Relaxed structures from a DFT study of a recoiling Ga atom in GaN (P63mc); wurtzite structure, bonded to 4 N, 192-atom cell at 0 K, 3° from pointing at a bonded neighbour, on a line that passes 0.1 Å from the N atom 1.9 Å ahead

They can include metastable forms, forms that only their symmetry keeps from distorting, and reference structures, such as a clean host or a free molecule. Many lattices were held, and may come from another functional. Learned potentials proposed many of the starting structures, and made any amorphous part.

A supercell after a recoil (96 Ga and 96 N atoms), relaxed in r2SCAN:
192
Lattice="4.7818 8.2823 -10.3832 -4.7818 -8.2823 -10.3832 -4.7818 13.8038 0" pbc="T T T"
Ga -1.596 4.618 -20.602
N 0.009 1.871 -18.658
N -4.78 10.143 -18.654
N -3.187 12.893 -18.66
N -1.567 4.618 -18.642
N -3.172 7.382 -18.613
Ga -1.592 0.935 -17.995
Ga -3.177 3.683 -17.988
Ga -0.005 3.683 -17.998
Ga -1.597 6.46 -17.988
Ga -3.193 9.224 -18.003
Ga -4.785 11.977 -18.013
Ga -3.194 14.724 -18.023
N 0.02 3.699 -16.061
N -4.786 6.451 -16.07
N -6.377 9.214 -16.072
N -0.003 9.228 -16.06
N -4.79 11.977 -16.06
N -1.598 11.978 -16.058
N -3.191 14.72 -16.09
N -1.58 0.946 -16.042
N -3.176 3.693 -16.042
N -1.589 6.451 -16.043
N -3.189 9.216 -16.049
Ga -1.594 -0.901 -15.415
Ga 0.039 1.846 -15.393
Ga -3.187 1.853 -15.408
Ga -4.778 4.617 -15.415
Ga -1.589 4.614 -15.402
Ga 1.601 4.631 -15.398
Ga -6.37 7.376 -15.426
Ga -3.196 7.368 -15.422
Ga -0.008 7.394 -15.417
Ga -4.787 10.136 -15.428
Ga -1.6 10.144 -15.414
Ga -3.192 12.896 -15.416
N -1.646 16.242 -13.834
N -3.182 -3.665 -13.457
N -4.784 -0.907 -13.452
N -1.603 -0.909 -13.451
N -3.196 1.851 -13.454
N -4.776 4.609 -13.459
N -1.586 4.604 -13.455
N 1.519 4.766 -13.465
N -6.365 7.378 -13.462
N -3.189 7.362 -13.464
N -0.032 7.425 -13.467
N -4.796 10.104 -13.466
N -1.61 10.142 -13.46
N 1.603 10.117 -13.457
N -3.238 12.812 -13.473
N 0.041 12.801 -13.467
N 0.006 1.842 -13.441
Ga -3.193 -1.827 -12.826
Ga -4.794 0.938 -12.82
Ga -1.604 0.939 -12.816
Ga -6.376 3.695 -12.829
Ga -3.182 3.692 -12.818
Ga 0.031 3.697 -12.817
Ga -4.777 6.447 -12.822
Ga -7.953 6.478 -12.822
Ga -1.59 6.452 -12.826
Ga 1.559 6.55 -12.807
Ga -6.377 9.206 -12.831
Ga -3.188 9.204 -12.833
Ga -0.019 9.247 -12.82
Ga -4.808 11.93 -12.823
Ga 1.619 11.938 -12.804
Ga -1.603 11.985 -12.82
N -1.595 15.248 -12.785
Ga -1.599 17.775 -12.845
Ga -3.314 14.589 -12.697
Ga 0.118 14.578 -12.7
N -6.356 -1.828 -10.851
N -4.789 0.934 -10.861
N -1.616 0.937 -10.856
N -6.376 3.697 -10.87
N -3.187 3.696 -10.862
N 0.004 3.696 -10.858
N -7.968 6.462 -10.864
N -4.782 6.453 -10.864
N -1.592 6.455 -10.868
N 1.587 6.489 -10.853
N -6.379 9.211 -10.851
N -3.189 9.21 -10.873
N -0.004 9.227 -10.859
N 3.196 9.224 -10.862
N -4.793 11.961 -10.864
N -1.596 11.979 -10.853
N -1.596 17.568 -10.904
N 0.004 20.285 -10.86
N -4.768 -4.58 -10.842
N -3.183 -1.835 -10.842
N 1.614 11.953 -10.846
N -3.298 14.673 -10.745
N 0.107 14.662 -10.745
Ga -1.594 15.638 -10.497
Ga -4.777 -6.43 -10.229
Ga -3.178 -3.669 -10.245
Ga -4.78 -0.9 -10.228
Ga -1.584 -0.899 -10.23
Ga -6.386 1.858 -10.231
Ga -3.199 1.858 -10.223
Ga -0.03 1.866 -10.179
Ga -7.965 4.619 -10.225
Ga -4.781 4.611 -10.228
Ga -1.589 4.616 -10.224
Ga 1.596 4.634 -10.227
Ga -6.373 7.363 -10.229
Ga -3.183 7.372 -10.23
Ga -0.008 7.389 -10.219
Ga 3.19 7.386 -10.22
Ga -4.771 10.136 -10.241
Ga -1.6 10.14 -10.224
Ga 1.598 10.124 -10.213
Ga -3.198 12.863 -10.168
Ga 0.015 12.851 -10.167
Ga 1.623 15.663 -10.176
Ga -0.001 18.433 -10.228
N -1.592 15.666 -8.36
N -4.777 -0.919 -8.269
N -1.595 -0.916 -8.271
N -6.377 1.854 -8.271
N -3.193 1.855 -8.267
N -4.787 4.618 -8.277
N -1.599 4.624 -8.265
N 1.592 4.625 -8.269
N -6.394 7.402 -8.276
N -3.193 7.382 -8.276
N -0.009 7.38 -8.26
N 3.19 7.387 -8.263
N -1.61 10.133 -8.262
N 1.597 10.131 -8.256
N -4.795 10.156 -8.295
N -0.017 1.868 -8.231
N -3.178 12.885 -8.227
N 0.011 12.87 -8.222
Ga -6.413 9.272 -7.71
Ga -0.03 14.748 -7.667
Ga -3.16 14.763 -7.664
Ga -1.592 17.478 -7.664
Ga -3.185 -1.785 -7.621
Ga -4.784 0.948 -7.628
Ga -1.597 0.948 -7.614
Ga -6.374 3.697 -7.628
Ga -3.187 3.7 -7.625
Ga -0.001 3.712 -7.617
Ga -4.774 6.456 -7.639
Ga -1.603 6.462 -7.615
Ga 1.591 6.46 -7.629
Ga -3.205 9.213 -7.621
Ga -0.011 9.217 -7.622
Ga -4.771 11.987 -7.612
Ga -1.588 11.966 -7.594
N -6.397 9.331 -5.807
N -3.195 -1.811 -5.692
N -1.596 0.943 -5.666
N -3.187 3.697 -5.674
N -0.002 3.708 -5.661
N -4.788 6.442 -5.7
N -1.61 6.462 -5.657
N 1.591 6.463 -5.67
N -3.204 9.211 -5.668
N -0.003 9.22 -5.666
N -4.777 12.005 -5.673
N -3.182 14.751 -5.687
N -1.593 11.97 -5.647
Ga -6.382 7.456 -5.195
Ga -1.588 -0.893 -5.03
Ga -3.189 1.862 -5.027
Ga 0.01 1.861 -5.039
Ga -4.786 4.614 -5.028
Ga -1.6 4.618 -5.02
Ga 1.603 4.618 -5.042
Ga -3.224 7.369 -5.006
Ga -0.007 7.378 -5.032
Ga -1.605 10.13 -5.022
Ga -4.787 10.159 -5.04
Ga -3.181 12.918 -5.034
N -1.594 -0.878 -3.077
N 0.009 1.869 -3.073
N -1.588 4.615 -3.058
N -3.207 7.362 -3.052
N -1.608 10.127 -3.067
N -4.721 10.274 -3.092
N -3.159 12.944 -3.081
Ga -1.583 0.947 -2.436
Ga 0.011 3.704 -2.442
Ga -1.595 6.463 -2.427
Ga -3.228 9.221 -2.431
Ga -4.751 12.061 -2.431
N -3.196 9.212 -0.473
